Computed values

With HSE06 hybrid DFT, we obtain for the (101) face of CaLa4Zn5 (P4/mmm) (thickness t = 10.8 Å) a calculated band gap of 0.00 eV. Calculations on a (110) thin film of Ta2W (around 9 Å thick, {611} surface in the parent cubic setting, substitutional Nb on the outermost W sites) with r2SCAN meta-GGA yield a calculated band gap of 0.00 eV. With HSE06 hybrid DFT, we obtain for CoNiB2 (C2/m) a calculated band gap of 0.00 eV. Calculations on the (100) face of LaRhSn3 (I4mm) (thickness t = 4.7 Å) with HSE06 hybrid DFT yield a calculated band gap of 0.00 eV. Calculations on MnFe2CoNi2 (P4mm) with HSE06 hybrid DFT yield a calculated band gap of 0.00 eV. Calculations on a sheet of Y2OBr2 (C2/m) (1 layer) with HSE06+D3(BJ) yield a calculated band gap of 0.45 eV. Calculations on the (10-10) face of delafossite YCuO2 (R-3m) (thickness t = 7.1 Å) with r2SCAN meta-GGA yield a calculated band gap of 0.00 eV. Experimentally, bulk YCuO2 (phase not stated) has an optical gap of 3.5 eV. Calculations on La3Pt3Ge (P-1) with EV93 yield a calculated band gap of 0.00 eV. With HSE06 hybrid DFT, we obtain for the (100) face of V8Ir (I4/mmm) (thickness t = 8.9 Å) a calculated band gap of 0.00 eV. Calculations on Sn2Ge2Si3C (Pm) with r2SCAN meta-GGA yield a calculated band gap of 0.00 eV. With DFT (PBEsol), we obtain for the (100) surface of BaCuCrAs2 (I-4m2) (6.1 Å film) a calculated band gap of 0.00 eV. Calculations on the (11-20) face of ordered Rb0.5K2.5P (P3m1) (thickness t = 14.1 Å) with HSE06 hybrid DFT yield a calculated band gap of 0.40 eV. Calculations on the (100) face of Al2BP2As (I-4m2) (thickness t = 5.5 Å) with HSEsol yield a calculated band gap of 0.00 eV. With optB88-vdW, we obtain for Ca2AgPdZn (C2/c) a calculated band gap of 0.00 eV. Calculations on a (10-10) thin film of RhIn2 (≈13 Å thick, In → Al substitution at the outermost In sites) with r2SCAN meta-GGA yield a calculated band gap of 0.00 eV. With r²SCAN+D3(BJ)-ATM, we obtain for the (0001) face of Mg4Cu2Zn (R-3m) (thickness t = 14.1 Å) a calculated band gap of 0.00 eV.